Crystal  System  Method  Remark  Result
monoclinic ZrO$_{2}$, space group P21/c, doped with erbium (6.25% of cation sites) and containing 1.56% compensating oxygen vacancies  no applied stress, one SQS realization with cell contents Zr$_{30}$Er$_{2}$O$_{63}$  r2SCAN+rVV10  -  ⟨ε^S⟩, static relative permittivity 19.2; smallest principal value of ε$_{r}$^S (static) 16.2; ε$_{2}$^S (static, ε$_{1}$^S ≤ ε$_{2}$^S ≤ ε$_{3}$^S, principal values) 19.9; ε$_{max}$^S (static, largest principal value) 21.6
monoclinic P21/c Hf$_{0.5}$Zr$_{0.5}$O$_{2}$ with 3.12% Si substitution on the cation sublattice and 3.12% uncompensated vacancies on the O sublattice  no applied stress, one SQS realization with cell contents Zr$_{16}$Hf$_{15}$SiO$_{62}$  DFT-PBEsol  not checked against measurements  ⟨ε^S⟩, static relative permittivity 20.5; average high-frequency dielectric constant ε$_{∞}$ 5.68; smallest principal value of ε$_{r}$^S (static) 15.7; ε$_{2}$^S (static, ε$_{1}$^S ≤ ε$_{2}$^S ≤ ε$_{3}$^S, principal values) 21.6; ε$_{max}$^S (static, largest principal value) 24.2
tetragonal (P42/nmc) ZrO2 with Si on 6.25% of the cation sites and uncompensated vacancies on 3.12% of the O sites  stress-free, one quasi-random Zr30Si2O62 cell  DFT (LDA)  the same calculation in r2SCAN+rVV10 missed its lab check  ⟨ε^S⟩, static relative permittivity 34.4; smallest principal value of ε$_{r}$^S (static) 28.4; ε$_{2}$^S (static, ε$_{1}$^S ≤ ε$_{2}$^S ≤ ε$_{3}$^S, principal values) 33.0; ε$_{max}$^S (static, largest principal value) 42.0
monoclinic (P21/c) HfO2 with La on 12.5% of the cation sites and compensating vacancies on 3.12% of the O sites, with the dopants clustered on neighbouring sites  fully relaxed Hf$_{28}$La$_{4}$O$_{62}$ supercell  DFT-HSE06  the monoclinic phase is strongly distorted  ⟨ε^S⟩, static relative permittivity 20.2; smallest principal value of ε$_{r}$^S (static) 17.3; ε$_{2}$^S (static, ε$_{1}$^S ≤ ε$_{2}$^S ≤ ε$_{3}$^S, principal values) 20.5; ε$_{max}$^S (static, largest principal value) 22.9
t-phase (P42/nmc) Hf$_{0.5}$Zr$_{0.5}$O$_{2}$ with Y and Ge dopants on 12.5% and 6.25% of the cation sites and compensating vacancies on 3.12% of the O sublattice  no applied stress, one SQS realization with cell contents Hf$_{13}$Zr$_{13}$Y$_{4}$Ge$_{2}$O$_{62}$  DFT (LDA)  the same calculation in r2SCAN+rVV10 missed its lab check  ⟨ε^S⟩, static relative permittivity 32.3; smallest principal value of ε$_{r}$^S (static) 28.8; ε$_{2}$^S (static, ε$_{1}$^S ≤ ε$_{2}$^S ≤ ε$_{3}$^S, principal values) 32.1; ε$_{max}$^S (static, largest principal value) 35.9
perovskite SrTiO3 with 2 La for Sr and 1 Sr vacancy in 4 formula units  lowest arrangement found, stress-free, space group Amm2, pseudocubic axes a ≤ b ≤ c, single domain at 0 K and fixed strain  r2SCAN+rVV10 with PBEsol's Born charges and ε∞  this method missed its lab check; a very soft mode makes the permittivity uncertain along one axis; the cell is polar, so this may be a frozen ferroelectric's response; omits the quantum motion that keeps real SrTiO3 non-polar  directionally averaged static relative permittivity ε$_{r}$ 210; static κ along the a axis 371; ε$_{b}$(0) 120; ε$_{c}$(0) 139
P21/c Hf$_{0.5}$Zr$_{0.5}$O$_{2}$ with 6.25% of the cations replaced by Te  no applied stress, one SQS realization with cell contents Hf$_{15}$Zr$_{15}$Te$_{2}$O$_{64}$  DFT-PBEsol  -  ⟨ε^S⟩, static relative permittivity 20.7; smallest principal value of ε$_{r}$^S (static) 17.5; ε$_{2}$^S (static, ε$_{1}$^S ≤ ε$_{2}$^S ≤ ε$_{3}$^S, principal values) 21.9; ε$_{max}$^S (static, largest principal value) 22.8
tetragonal (P42/nmc) ZrO2 with Sr on 6.25% of the cation sites and compensating vacancies on 3.12% of the O sites, with the dopants filling adjacent cation planes in turn, normal to the polar phase's b axis  stress-free, Zr30Sr2O62 cell  DFT-PBEsol  the same calculation in r2SCAN+rVV10 missed its lab check  ⟨ε^S⟩, static relative permittivity 36.9; smallest principal value of ε$_{r}$^S (static) 32.4; ε$_{2}$^S (static, ε$_{1}$^S ≤ ε$_{2}$^S ≤ ε$_{3}$^S, principal values) 37.5; ε$_{max}$^S (static, largest principal value) 41.0
tetragonal (P42/nmc) Hf0.5Zr0.5O2 with Sc on 12.5% of the cation sites and compensating vacancies on 3.12% of the O sites  clamped to the polar phase's (001) plane at -2% biaxial strain, in its own lowest orientation, one quasi-random Hf14Zr14Sc4O62 cell  DFT (LDA)  the same calculation in r2SCAN+rVV10 missed its lab check  ⟨ε^S⟩, static relative permittivity 33.2; static ε$_{zz}$ at fixed strain (z along both the film normal and the fourfold axis) 21.4; smallest principal value of ε$_{r}$^S (static) 21.4; ε$_{2}$^S (static, ε$_{1}$^S ≤ ε$_{2}$^S ≤ ε$_{3}$^S, principal values) 35.2; ε$_{max}$^S (static, largest principal value) 43.1
P42/nmc-phase ZrO$_{2}$ whose cation sites are 12.5% Y and whose O sites are 3.12% vacant, the vacancies compensating the dopant  +2% biaxial strain relative to the polar phase's (001) plane, lowest-energy orientation for this phase, one Zr$_{28}$Y$_{4}$O$_{62}$ SQS cell  DFT (LDA)  the same calculation in r2SCAN+rVV10 missed its lab check; the tetragonal cell is distorted, and is tetragonal only on average  ⟨ε^S⟩, static relative permittivity 32.3; out-of-plane static dielectric constant (constant strain, c axis in plane) 36.6; smallest principal value of ε$_{r}$^S (static) 23.5; ε$_{2}$^S (static, ε$_{1}$^S ≤ ε$_{2}$^S ≤ ε$_{3}$^S, principal values) 34.9; ε$_{max}$^S (static, largest principal value) 38.7
HfO$_{2}$ in the tetragonal P42/nmc phase with 6.25% tin substitution on the cation sublattice  +2% biaxial strain relative to the polar phase's (111) plane, lowest-energy orientation for this phase, one Hf$_{30}$Sn$_{2}$O$_{64}$ SQS cell  r2SCAN+rVV10  this method missed its lab check; the tetragonal cell is distorted, and is tetragonal only on average  ⟨ε^S⟩, static relative permittivity 60.3; out-of-plane static permittivity at fixed strain, fourfold axis about 55° from the film normal 27.8; smallest principal value of ε$_{r}$^S (static) 17.2; ε$_{2}$^S (static, ε$_{1}$^S ≤ ε$_{2}$^S ≤ ε$_{3}$^S, principal values) 33.5; ε$_{max}$^S (static, largest principal value) 130.1
tetragonal (P42/nmc) HfO2 with La on 6.25% of the cation sites and Mo on 3.12% of the cation sites  stress-free, one quasi-random Hf29La2MoO64 cell  DFT-HSE06  the same calculation in r2SCAN+rVV10 missed its lab check; the tetragonal cell is distorted, and is tetragonal only on average  ⟨ε^S⟩, static relative permittivity 34.6; smallest principal value of ε$_{r}$^S (static) 21.6; ε$_{2}$^S (static, ε$_{1}$^S ≤ ε$_{2}$^S ≤ ε$_{3}$^S, principal values) 34.1; ε$_{max}$^S (static, largest principal value) 48.1